DFT results

At the r2SCAN level, CdPbZr6 [P4/nmm, no. 129] ((2,2) superlattice) shows a ΔEf of -0.2 eV/atom.